Calculated properties

Compound; Space group; Case; Theory; Remark; Result
bare Si(100), with buckled dimers (p(2×2)); -; "C atom (bonded to H and C, and to Si of the surface; one of 2 alike) of intact adsorbed C2H2, coverage 0.85 per nm²"; HSE06 ΔSCF on r2SCAN+rVV10 geometries; "not checked against measurements; less sure, as electrons probably drifted into a level that the hole pulls down"; C 1s BE shift (ref. C bound to H and C in C₂H₂ gas) -2.58 eV
SrNi₁₂B₆; R-3m, #166; after r2SCAN structural relaxation; PBEsol + Boltzmann transport with a constant mean free path; the same calculation in r2SCAN missed its lab check; "ordinary low-field Hall coefficient RH for B ∥ a at 295 K (negative for electrons) -1.29 ×10⁻¹⁰ m³/C; low-field ordinary Hall coeff. (295 K, B ∥ c, n-type negative) -0.356 ×10⁻¹⁰ m³/C; orientation-averaged normal Hall coefficient at 295 K (low field, negative for n-type conduction) -0.982 ×10⁻¹⁰ m³/C"
beta-trisilicon tetranitride; -; B–Si defect pair (B_Si–Si_N), charge +2, on the N site with 3 Si at 1.73 Å, atom: B with 3 N at 1.44 to 1.58 Å, part of the defect; r2SCAN ΔSCF; such values missed their lab check, which had only other elements; "ΔEB(B 1s) relative to B_Si (q = -1) 1.91 eV; initial-state term of ΔEB(B 1s) (reference: B on the Si site, defect charge -1) 2.03 eV; final-state contribution to the B 1s core-level shift relative to B on the Si site in charge state -1 -0.12 eV"
Ta(CO)(a) → Ta(a) + CO(a) on the Al₃Ta(110) surface terminated by Al; -; -; rev-vdW-DF2; this method missed its lab check; intrinsic activation energy of the surface step, from the adsorbed reactant 1.64 eV